At the r²SCAN shifted to the HSE06 gap level, gamma-Mo4YbK5O16 shows a refractive index at long wavelengths of 1.71, an electronic permittivity of 2.94, a refractive index at 589 nm of 1.73, a birefringence at long wavelengths of 0.032, a birefringence at 589 nm of 0.033 and a Abbe number of 61.